chlorine-passivated (2×1) reconstruction of the germanium (001) surface, outside the reaction site, reaction GeCl4(g) → GeCl3* + Cl* (dissociative adsorption) at the two atoms of one dimer (bare Ge and bare Ge), in-plane supercell area 2.56 nm²; r2SCAN+rVV10 (remark: this method missed its lab check on barriers); activation barrier (from the adsorbed state): 0.53 eV; transition-state energy (relative to the separated reactants): -0.14 eV; reverse barrier: 1.72 eV; overall barrier (largest rise from any state to a later one): 0.53 eV
α-cristobalite SiO2(101) slab terminated by 4.9 single Si–OH groups per nm² of surface, etch step (*NH)SiF2(CH3) + HF(g) + NH3(g) → *NH2 + NH3(g) + SiF3(CH3)(g) (HF breaking the last Si-N back bond, with NH3 as the proton's relay), A_cell = 1.63 nm²; HSE06-D3(BJ)//r2SCAN+rVV10 with a ωB97M-V cluster correction (remark: r2SCAN+rVV10 missed its lab check on barriers; a lower path may exist; a proton is already shared or passed in the adsorbed state); activation barrier (from the adsorbed state): 0.55 eV
bare GaAs(001)-c(4×4) (β structure), reaction As(CH3)3(g) → As(CH3)2* + CH3* (dissociative adsorption) at the two atoms of one dimer (bare As and bare As), dimer located midway along its block, lateral cell area 1.28 nm²; rev-vdW-DF2//r2SCAN+rVV10 (remark: r2SCAN+rVV10 missed its lab check on barriers; the saddle covers only part of the step; the saddle may be that of another motion); activation barrier (from the adsorbed state): 2.72 eV; transition-state energy (relative to the separated reactants): 2.22 eV
a-Ta2O5 with 4.7 OH/nm², reaction O-H* + O-AlMe(OiPr)* → (O)2Al(OiPr)* + CH4 (later ligand exchange; following O-H* + AlMe2(OiPr) → O-AlMe(OiPr)* + CH4; the grafted Al is bonded to one O and one OH of the surface), in-plane supercell area 1.27 nm²; rev-vdW-DF2//r2SCAN+rVV10 (remark: r2SCAN+rVV10 missed its lab check on barriers; may be largely strain; one patch of a glass that a learned potential made); activation barrier: 0.91 eV; reverse barrier (from the adsorbed products): 1.43 eV
Si(111) surface with each topmost Si atom bonded to one H atom, etch step (*Si)3Si(CH3) + HCl(g) → (*Si)2SiCl(CH3) + *SiH (HCl breaking the Si-Si back bond), A_cell = 1.15 nm²; rev-vdW-DF2//r2SCAN+rVV10 (remark: r2SCAN+rVV10 missed its lab check on barriers; a lower path may exist); activation barrier (from the adsorbed state): 1.68 eV; transition-state energy (relative to the separated reactants): 1.52 eV; reverse barrier: 1.28 eV; overall barrier (largest rise from any state to a later one): 1.68 eV
hydrogen-passivated (2×1) reconstruction of the germanium (001) surface, outside the reaction site, reaction F* + H* → HF(g) (recombinative desorption) at the two atoms of one dimer (Ge-F and Sn-H), in-plane supercell area 2.56 nm²; HSE06-D3(BJ)//r2SCAN+rVV10 (remark: r2SCAN+rVV10 missed its lab check on barriers); activation barrier: 1.76 eV; reverse barrier (from the adsorbed products): 0.75 eV
non-crystalline Si2N2O, reaction Si-O + H2S → Si-SH + H-O of one molecule with one Si-O bond, attack at the Si of one SiO1N3 unit, 1.64 Å bond taken as typical, leaving O shared by 2 Si with a bridging angle of 114°; rev-vdW-DF2 on r2SCAN+rVV10 geometries (remark: barely checked against measurements; a learned potential made the glass; other bonds change too; probably about 0.2 eV too low, to judge by coupled cluster on molecules; the highest of 2 saddles; includes the molecule's move from another atom, where it may react more easily; the attacked bond doesn't fully break); activation barrier (from the molecule's lowest state beside the bond): 1.92 eV
otherwise uncovered (10-10) surface of GaN, reaction CH3* + H* → CH4(g) (recombinative desorption) at two top atoms that face each other across a trough (Ga-CH3 and N-H), in-plane supercell area 1.32 nm²; r2SCAN+rVV10 (remark: this method missed its lab check on barriers); activation barrier: 1.51 eV; reverse barrier (from the adsorbed products): 0.67 eV